Computed values

DFT-r2SCAN predicts that O impurity in the Σ17 (410)/[001] symmetrical tilt grain boundary of fcc Cu (one solute atom per 0.79 nm²) (remark: only its sign was checked against measurements) has a Rice-Wang change in the work of separation per solute atom (negative if embrittling) (solute left where the cleavage finds it) of -0.91 eV and a change in the work of separation per area (solute left where the cleavage finds it) of -0.18 J/m².

r2SCAN molecular dynamics gives one impact of a neutral 25 eV Ar atom on Si(100)-(2×1) surface with all dimers doubly occupied by F (one per dimer atom) (incident along the normal, aimed at a point 0.1 Å from the highest Si atom, on a line that passes 0.59 Å from F 1.5 Å above the top and 0.10 Å from Si at the top, slab at 0 K) (remark: not checked against measurements; one trajectory, not a mean) a kinetic energy of the reflected Ar of 0.75 eV, a share of its energy that the reflected Ar keeps of 3.0 %, an exit angle of the reflected Ar (from the normal) of 6 degrees and a scattering angle of the reflected Ar (from its incident direction) of 174 degrees.

DD-RSH-CAM gives an interstitial H atom in As2Se3 [C2/m, monoclinic] (remark: a lower state may be missing; this method missed its lab check) a highest stable charge of 1 e and a lowest stable charge of -1 e.

PBE0-D3(BJ)//ωB97X-D3(BJ) gives the gas-phase reaction MoOCl4 + Si(CH3)(OSiH3)3 → MoO(CH3)Cl3 + SiCl(OSiH3)3 (second reactant: a molecular model of a methyl; surface modeled: a low-k organosilicate) (remark: not checked against measurements) a reaction enthalpy at 298 K of 0.5 kJ/mol.

DFT-r2SCAN predicts that (Mg, O)-codoped zb-Al0.67Sc0.33N (Mg on 4.17% of cation sites, O on 4.17% of anion sites) (stress-free, one quasi-random Al30Sc16Mg2N46O2 cell) (remark: not checked against measurements) has an energy relative to the wurtzite phase of 111.4 meV per formula unit.

PBEsol ΔSCF on r2SCAN+rVV10 geometries predicts that a surface Ru atom (bonded to H, 6 Al and 4 Ru, and to C of the adsorbate; 0.1 Å above the adsorbate-free surface's top heavy atom) beside reacted AlMe2(OiPr) (split into C4H10AlO (on Al and Ru) and CH3 (on Ru)) on clean (110) surface of RuAl (coverage 1.00 per nm²) (remark: its lab check passed, but had no case like this; its calibration, in a metal, may not carry over; other products may be lower) has a core-level Ru 3d5/2 binding energy (from the Fermi level, calibrated to one measured line) of 278.80 eV.

DFT-HSE06 gives a vacancy of O next to a vacancy of O in HfO2 [Pca21] (charge +1, spin 1/2, on the O site with 3 Hf at a mean 2.10 Å and the O site with 4 Hf at a mean 2.18 Å, about C1 symmetry, nucleus: Hf with 5 O at 2.01 to 2.20 Å, 3.92 Å from the atom with the most spin) (remark: hardly checked against measurements for such a metal; the electron may be partly the host's own; the orbital term is left out, and may be large; the isotropic part lacks core polarization) a principal ¹⁷⁷Hf hyperfine value (smallest in size) of -18.4 MHz, a principal ¹⁷⁷Hf hyperfine value (middle in size) of -35.9 MHz and a principal ¹⁷⁷Hf hyperfine value (largest in size) of -41.5 MHz.

r2SCAN-D4/SMD//B3LYP-D4 with no outer waters predicts that the reaction [Zn(H3SiO4)(H2O)5]⁺ + H3SiO4⁻ ⇌ [Zn(H3SiO4)2(H2O)3] + 2 H2O in aqueous solution (ligand, in any protonation state: silicate) (remark: the same calculation in ωB97M-V/SMD missed its lab check; the method's mean absolute error on like measurements is 8.8 log units) has a log10 of the binding constant at 25 °C of 9.1.

transition-state theory on rev-vdW-DF2//r2SCAN+rVV10 predicts that the reaction Mo(cht)(CO)3 → Mo(cht)(CO)2* + CO* (Mo(cht)(CO)3 = tricarbonyl(cycloheptatriene)molybdenum) at a full inhibitor layer of pyridine (bound by pyridine → C5H4N* + ½ H2; 4.6 per nm²) on clean Mo(110) (1.54 nm² cell, gas at 10 Pa) (remark: not checked against measurements; a spectator ligand has slipped on or left its metal; from a constrained structure, not a true saddle; the inhibitors move aside, over an unknown barrier; the top may be a constrained point on the way into the layer; with estimated vibrations) has a Arrhenius activation energy of the reaction from the adsorbed state (250 °C) of 3.16 eV, a log10 of the rate constant of the reaction from the adsorbed state in s⁻¹ (250 °C) of -19.8, a log10 of the reverse rate constant in s⁻¹ (250 °C) of -18.2 and a log10 of the reaction probability per collision (250 °C) of -33.7.

PBEsol ΔSCF on r2SCAN+rVV10 geometries predicts that a surface W atom (bonded to 10 W, and to S of the adsorbate; level with the adsorbate-free surface's top heavy atom) beside intact adsorbed thiophene on bare W(110) (coverage 0.88 per nm²) (remark: its lab check passed, but had no case like this; at best metastable, as a reacted form is lower) has a core-level W 4f7/2 binding energy (from the Fermi level, calibrated to one measured line) of 31.08 eV and a core-level W 4f7/2 binding-energy shift (relative to the substrate's own line) of -0.31 eV.

r2SCAN+rVV10 gives tetragonal (P42/nmc) HfO2 with Sr on 3.12% of the cation sites and compensating vacancies on 1.56% of the O sites (clamped to the polar phase's (111) plane at +3% biaxial strain, in its own lowest orientation, one quasi-random Hf31SrO63 cell) (remark: this method missed its lab check; the tetragonal cell is distorted, and is tetragonal only on average) an energy relative to the polar Pca21 film of 14.8 meV per formula unit.

RPBE//r2SCAN+rVV10 gives the reaction MoF6 → MoF5* + F* on bare TiN(100) slab (1.16 nm² cell) (remark: r2SCAN+rVV10 missed its lab check on barriers; a structure isn't fully relaxed; the path was followed in a higher electronic state) an activation barrier (from the adsorbed state) of 0.37 eV and a transition-state energy (relative to the separated reactants) of -2.13 eV.

B3LYP-D4/C-PCM gives Si–O bond cleavage in Si(OH)3-OSiF3 (a cluster model of SiO2) by OH⁻ in aqueous solution (3 further explicit waters, etchant at 1 mol/L, associative path) (remark: this method missed its lab check) a Gibbs energy rise at 25 °C (between the two points that set ωB97M-V's barrier) of 67.3 kJ/mol.

transition-state theory on optB88-vdW//r2SCAN+rVV10 gives the reaction [C6H4N3]* + Mo(CO)6 → [C6H4N3]Mo(CO)5* + CO at a full inhibitor layer of benzotriazole (bound by benzotriazole + NH2* → C6H4N3* + NH3; 3.4 per nm²), less one molecule per cell, on amorphous Si3N4, surface groups: 4.3 NH2/nm² + 4.3 NH/nm² (1.16 nm² cell, gas at 10 Pa) (remark: not checked against measurements; an unconfirmed saddle; its edge-sharing tetrahedra may be unusually reactive; one patch of a glass that a learned potential made; the separated products may be too high; the slab has a lower form; with estimated vibrations) a log10 of the net rate per site in s⁻¹, ignoring competing reactions (150 °C) of -5.7, a log10 of the net rate per site in s⁻¹, ignoring competing reactions (250 °C) of -4.6 and a log10 of the net rate per site in s⁻¹, ignoring competing reactions (350 °C) of -3.8.

PBE0-D3(BJ) gives the gas-phase reaction Hf(NHMe)(OMe)3 → HfH(OMe)3 + HN=CH2 a magnitude of the transition state's imaginary frequency of 121 cm-1, a C-H distance in the transition state (breaking bond) of 2.032 Å, a Hf-N distance in the transition state (breaking bond) of 2.407 Å and a Hf-H distance in the transition state (forming bond) of 1.912 Å.

RPBE//rev-vdW-DF2 gives the decomposition of surface-bound C2H5 to surface-bound CH3CH and hydrogen adatom on Ru(10-15) an activation barrier from the adsorbed reactant of 0.41 eV.

DFT-r2SCAN gives anion-doped polar o-Hf0.5Zr0.5O2 with 3.12% of the anion sites occupied by N and 1.56% of the O sites vacant as charge compensation (stress-free, one quasi-random Hf16Zr16O61N2 cell, lowest unconstrained path found for polarization reversal in 32 formula units) (remark: not checked against measurements) a switching barrier of 45.4 meV per formula unit.

PBEsol on r2SCAN geometries gives a Pt-on-Ti substitution in TiAl3 [I4/mmm, tetragonal] (remark: not checked against measurements) a solution energy (against bulk Pt and bulk Ti) of 0.15 eV.

HSE06 on r2SCAN geometries gives cleavage along the (111) plane of SiC [F-43m, cubic] (cut between atomic planes 1.89 Å apart, with Si outermost on one side and C on the other) (remark: not checked against measurements; may be of another magnetic state; may depend on the slab's thickness) a relaxed work of separation (both faces together, in the 1×1 cell) of 7.17 J/m².

CCSD(T)//ωB97X-D3(BJ) gives the gas-phase dissociation CHFI → CFI + H (remark: not checked against measurements) a bond dissociation energy at 0 K of 3.30 eV.

HISS gives a Ge-on-N substitution in wurtzite GaN (net spin 0 μB at charge +5 and 1 μB at charge +4, in a metastable form at charge +5) (remark: it has rearranged away from the named sites; the same atoms are lower as another defect; one charge is never the lowest (negative U); an unsure charge correction; this method missed its lab check) a transition level above valence band (+5/+4) of 0.29 eV and a transition level below conduction band (+5/+4) of 3.77 eV.

r2SCAN with HSE06 band edges gives a N-on-O substitution in alpha-TeO2 (with the pure elements as reservoirs) (remark: not checked against measurements) a formation energy with Fermi level in mid gap of 3.76 eV and a most stable charge with Fermi level in mid gap of -1 e.

HSE06+rVV10 on r2SCAN+rVV10 geometries predicts that single Mo adatom on a free-standing pristine 1T-HfSe2 monolayer (remark: not checked against measurements) has a barrier to pass through the sheet from where it lands of 2.13 eV.

B2GP-PLYP-D3(BJ)//ωB97X-D3(BJ) predicts that gaseous CF3CF2CH3 (name: 1,1,1,2,2-pentafluoropropane) (remark: not checked against measurements; the ion is at best metastable) has an adiabatic electron affinity (the anion is much stretched) of -0.87 eV and an anion vertical detachment energy (the anion is much stretched) of 2.36 eV.

DFT-r2SCAN predicts that the extrinsic stacking fault (ESF) on (111) in Ge [Fd-3m, cubic] (repeated every 52 Å) (remark: not checked against measurements; a shift away from the gap comes only from the repetition) has a calculated band gap narrowing of 0.026 eV, a valence band edge relative to the perfect crystal's of 0.036 eV and a conduction band edge relative to the perfect crystal's of 0.011 eV.

PBEsol (partly with r2SCAN force constants) + T-matrix and Boltzmann transport gives an Au-on-Zn substitution in zincite (ZnO) (charge -1, Au relaxed off the site, no free-carrier scattering, averaged over directions) (remark: the same calculation in r2SCAN missed its lab check on dopants that give free carriers; the defect's scattering is probably a little low) a lattice thermal conductivity at 300 K (1e17 defects/cm³) of 46.2 W/(m K), a lattice thermal conductivity at 300 K (1e18 defects/cm³) of 45.1 W/(m K), a lattice thermal conductivity at 300 K (1e19 defects/cm³) of 38.5 W/(m K), a lattice thermal conductivity at 300 K (1e20 defects/cm³) of 22.7 W/(m K) and a lattice thermal conductivity at 300 K (1e21 defects/cm³) of 7.92 W/(m K).

PBE0-D3(BJ) gives gaseous SnCl3(O2CH) a shortest Sn-Cl distance (centre to ligand) of 2.292 Å, a longest Sn-Cl distance (centre to ligand) of 2.307 Å, a shortest Sn-O distance (centre to ligand) of 2.105 Å, a longest Sn-O distance (centre to ligand) of 2.305 Å, an intrinsic atomic orbital charge on the central Sn of 1.43 e and a Bader charge on the central Sn of 2.20 e.

ωB97X-D3(BJ) gives gaseous In(NH3)⁺ (singlet, cation of: ammineindium) a In-N distance of 2.506 Å.

r2SCAN+rVV10 predicts that an O atom (in CH3O3S; bonded to S, and to Si of the surface) of the adsorbed product of the step OH* + MeSO3H → O3SMe* + H2O on α-cristobalite SiO2(101) surface with 4.9 single silanol groups per nm² (coverage 0.61 per nm²) (remark: the product may have lower forms) has a bond length O-S of 1.57 Å, a bond length O-Si (to the surface) of 1.66 Å and a height above the adsorbate-free surface's top heavy atom of 0.1 Å.

DFT-r2SCAN gives InGaZnO4 (space group R3m) with 6.25% Hf substitution on the In sublattice (7.7×10²⁰ cm⁻³) (crystal with Ga and Zn in separate layers, periodic array of neutral dopants, at the undoped r2SCAN lattice, site symmetry 3m, no spin-orbit coupling) (remark: the same calculation in HSE06 missed its lab check; another form is close in energy, and other methods may prefer it) a rise of the absorption edge (undoped host with as many electrons in rigid bands) of 1.005 eV, an optical effective mass (undoped host with as many electrons in rigid bands) of 0.391 m_e and a unscreened plasma energy (undoped host with as many electrons in rigid bands) of 1.64 eV.

B2GP-PLYP-D3(BJ)//ωB97X-D3(BJ) gives the gas-phase DEA reaction SnCl2(NH3) + e⁻ → SnCl(NH3) + Cl⁻ (remark: not checked against measurements) a thermochemical threshold energy at 0 K of 0.63 eV.

ωB97X-D3(BJ) gives gaseous BMe(OiPr)⁻ (singlet, anion of: isopropoxo(methyl)boron) a zero-point energy of 3.706 eV.